Computed values

compound, case, functional, remark, "E_TS − E_IS, with the adsorbed state as initial state (IS) [eV]", apparent activation energy relative to the separated reactants [eV]
amorphous SiO2 surface with an OH density of 4.1 nm⁻², "reaction O-H* + benzaldehyde → O-(benzaldehyde·H)*, simulation cell cross-section 1.45 nm²", rev-vdW-DF2//r2SCAN+rVV10, r2SCAN+rVV10 missed its lab check on barriers; one patch of a glass that a learned potential made; the slab has a lower form, 1.34, 0.07
"Si(100)-(2×1), with one H on each dimer atom", "reaction Si-H* + SiHCl3 → Si-SiHCl2* + HCl, 1.18 nm² cell", ωB97M-V//r2SCAN+rVV10, r2SCAN+rVV10 missed its lab check on barriers, 2.12, 1.73